| crystal | symmetry | system | method | result |
|---|---|---|---|---|
| PtCoIr₂ | R3m | (11-20) slab, 8.1 Å thick layer | DFT-PBEsol | calculated band gap Eg 0.00 eV |
| Bi₂FeF₈ | C2/m | (110) slab, 11.5 Å thick layer | HISS | E_vac − E_VBM 6.86 eV |